First-principles data

Q: What does HSE give for a Si-for-P substitution (Si_P) (next to 4 Al) in trigonal In3Al3P2Sb4 (P3m1) (16.7% Si doping) (remark: doubtful: differences from other cells or methods may come from unequal k-meshes, smearings or other settings)?
A: The total spin moment per cell is 0.000 Bohr magnetons and the largest local spin magnetic moment μ_spin is 0.000 Bohr magnetons.

Q: What does DFT-LDA give for TiGeSi2N4O2 (P1) (remark: doubtful)?
A: The directionally averaged hole effective mass (harmonic mean) is 2.760 mₑ.

Task: estimate the GGA-PBE result for orthorhombic Na3Ag2F5 (Immm).
Answer: lattice constant a 3.378 angstrom, lattice parameter b 4.851 angstrom, unit-cell parameter c 17.43 angstrom, ρ 4.414 g/cm³, average nearest-neighbor distance ⟨dNN⟩ 2.375 angstrom and closest atom–atom distance 2.311 angstrom

Q: What does PET-OMat-S (machine-learned potential) give for a B-for-C substitution (B_C) in rhombohedral ordered Hf0.5Zr0.5C (R-3m) (1/32 substitution)?
A: The ΔE_sub is 1.29 eV.

Task: estimate the r²SCAN result for a Co-for-Pt substitution (Co_Pt) in tetragonal BaPtSi3 (I4mm) (1/5 substitution) (remark: doubtful: it includes the strain energy of another functional's geometry).
Answer: ΔE_sub 1.91 eV

Task: estimate the GGA-PBE result for the L12-ordered Fe3Pt(111) surface (thickness t = 4.3 Å).
Answer: average nearest-neighbor distance ⟨dNN⟩ 2.609 angstrom, separation of the film's two opposite outermost atomic planes 2.172 angstrom and closest atom–atom distance 2.596 angstrom

Q: What does r2SCAN+D3(BJ) give for a neutral W vacancy defect (Vac_W) in hexagonal TaWS4 (P-6m2) (24-atom host supercell)?
A: The electronic density of states near the Fermi level (within about 0.4 eV) is 0.595 states/eV per atom.

Task: estimate the HSE06@PBE result for the rhombohedral ordered Sn0.5Ge0.5Se0.5Te0.5(11-20) surface (R3m) (thickness t = 6.4 Å).
Answer: electron affinity 4.05 eV

Q: What does r²SCAN give for an atomically thin sheet of tantalum disulphide (TaS2)?
A: The average two-dimensional elastic modulus E2D is 112.6 N/m.

Task: estimate the PW91 result for Sc3InGa2Al2O12 (R3) (remark: doubtful: it includes the strain energy of another functional's geometry).
Answer: energy relative to the composition-weighted average of In2GaAlO6 and Sc2GaAlO6 in their R3 forms 2.196 meV/atom

Q: What does GGA-PBEsol give for the monoclinic ordered Hf0.5Ti0.5(100) surface (C2) (thickness t = 6.6 Å)?
A: The calculated band gap Eg is 0.00 eV.

Task: estimate the GGA-PBEsol result for a neutral C vacancy defect (Vac_C) (next to 2 Ge and 1 Sn) in a sheet of ordered Sn0.5Ge0.5C (32-atom host supercell).
Answer: valence band maximum below the vacuum level 4.36 eV

Task: estimate the PET-MAD-S 1.6 (machine-learned potential) result for the hexagonal TiNbAlC(11-20) surface (P6_3mc) (thickness t = 7.7 Å).
Answer: specific surface energy 2.71 J/m^2

Q: What does GGA-PBE give for the monoclinic ordered In0.2Ga0.4Al0.4As(010) surface (Cm) (thickness t = 4.1 Å)?
A: The specific surface energy is 0.47 J/m^2.

Q: What does GGA-PBEsol give for an atomically thin sheet of ordered B2CTe0.5Se0.5 (remark: doubtful: the cell and its end members may not have kept one structure)?
A: The ΔE_mix vs. isostructural 2D B2CTe and 2D B2CSe is -0.522 meV/atom.

Task: estimate the SevenNet-0 (machine-learned potential) result for cubic CaMg3Se4 (Pm-3m).
Answer: transverse wave speed cT in a polycrystalline solid 2.752 km/s and ΘD (elastic) 324.3 K

Q: What does GGA-PBE give for the (10-10) surface of MgCd2O3 (P-3m1) (11.2 Å film)?
A: The WF is 5.08 eV.

Task: estimate the LAK result for Zn2CdSSe2 (P1) (remark: doubtful: it includes the strain energy of another functional's geometry).
Answer: energy relative to the composition-weighted average of Cd3SSe2 and Zn3SSe2 in their R3 forms 11.05 meV/atom

Task: estimate the vdW-DF-cx result for a Cr-for-vanadium substitution (Cr_V) in rutile vanadium(IV) oxide (25% Cr doping).
Answer: electronic density of states near the Fermi level (within about 0.4 eV) 0.444 states/eV per atom, spin polarisation of the electronic states near the Fermi level 77.56 %, total spin moment per cell 4.973 Bohr magnetons and largest local spin magnetic moment μ_spin 2.434 Bohr magnetons

Q: What does GGA-PBEsol give for the (110) surface of MoNi (P4/mmm) (11.1 Å film)?
A: The electronic density of states near the Fermi level (within about 0.2 eV) is 1.020 states/eV per atom.

Q: What does rev-vdW-DF2 give for neutral antisite Se on the S sublattice (Se_S) in orthorhombic ordered GeS0.5Se0.5 (Pmn2_1) (32-atom host supercell)?
A: The avg. 1NN radial relaxation around the defect (+ outward, − inward) is 0.082 angstrom and the largest atomic shift in the host crystal is 0.088 angstrom.

Q: What does PBE0@PBE give for the (0001) surface plane of trigonal carbon dioxide (CO2) (P3_121) (thickness t = 7.7 Å)?
A: The electron affinity is 2.60 eV.

Task: estimate the DFT-LDA result for a Sb-for-W substitution (Sb_W) in hexagonal ordered W0.5Mo0.5S2 (P-6m2) (1/4 substitution) (remark: doubtful: it includes the strain energy of another functional's geometry).
Answer: ΔE_sub 6.00 eV

Task: estimate the GGA-PBE result for a neutral H interstitial in α-Ti (P63/mmc) (36-atom cell).
Answer: electronic density of states near the Fermi level (within about 0.4 eV) 1.242 states/eV per atom